crystal; system; functional; shortest bond from adsorbate C to surface Ir [angstrom]; largest change in platinum-carbon bond length on adsorption [angstrom]; largest C-C bond length change, adsorbed minus free molecule [angstrom]; largest change in carbon-hydrogen bond length on adsorption [angstrom]
Pt(MeCp)Me3 adsorbed on bare Ir(111); coverage 0.98 per nm², intact; r2SCAN+rVV10; 2.13; 0.400; 0.107; 0.034